Crystal  Space group  System  Theory  Result
GaGe2As  Pmn2_1  -  r2SCAN meta-GGA  crystal density 5.26 g/cm^3; formation energy with respect to competing phases 37 meV atom⁻¹; cohesive energy per atom 3.56 eV atom⁻¹
Au2VSb (gold vanadium antimonide)  Pmma  -  r2SCAN+rVV10  crystal density 12.35 g/cm^3; formation energy with respect to competing phases 30 meV atom⁻¹; cohesive energy per atom 3.96 eV atom⁻¹; D(EF) 0.33 per eV per atom
AgNbS2 (silver niobium sulfide)  P2_1/m  no spin  r2SCAN+rVV10  crystal density 5.69 g/cm^3; cohesive energy per atom 4.90 eV atom⁻¹; D(EF) 0.056 per eV per atom
NaLi5Ba3Fe3Al3As8P  Pmmn  -  r2SCAN meta-GGA  crystal density 4.50 g/cm^3; cohesive energy per atom 3.58 eV atom⁻¹; D(EF) 0.024 per eV per atom
Sc-Rh-Al compound ScRh3Al  C2/m  -  r2SCAN meta-GGA  crystal density 8.69 g/cm^3; formation energy with respect to competing phases 31 meV atom⁻¹; cohesive energy per atom 5.71 eV atom⁻¹; D(EF) 0.54 per eV per atom
MgNiFeSnSe4  Pmma  -  r2SCAN+rVV10  crystal density 5.48 g/cm^3; formation energy with respect to competing phases 82 meV atom⁻¹; cohesive energy per atom 3.83 eV atom⁻¹; D(EF) 0.30 per eV per atom
Ti2VSiP5  Pnma  -  r2SCAN+rVV10  crystal density 4.44 g/cm^3; formation energy with respect to competing phases 58 meV atom⁻¹; cohesive energy per atom 4.95 eV atom⁻¹; D(EF) 0.22 per eV per atom
BiScO2 (bismuth scandium oxide)  Pmmn  -  r2SCAN+rVV10  crystal density 6.41 g/cm^3; formation energy with respect to competing phases 187 meV atom⁻¹; cohesive energy per atom 5.65 eV atom⁻¹; D(EF) 0.16 per eV per atom